First-principles data

Q: What does HSE06+D3 give for a freestanding sheet of Bi2Sb2STe5 (P2/m) (1L)?
A: The E_vac − E_CBM is 4.36 eV.

Q: What does r2SCAN+SOC give for a sheet of TaMoSe4 (Cm) (1 layer)?
A: The E_vac − E_CBM is 5.27 eV.